Q: What does DFT (r2SCAN) give for Al₂MgSiN₄ (space group P2₁)?
A: The average volume per atom is 10.5 Å³ per atom.

Task: estimate the r2SCAN+rVV10 result for IrZn2 (space group Cmmm).
Answer: average volume per atom 13.5 Å³ per atom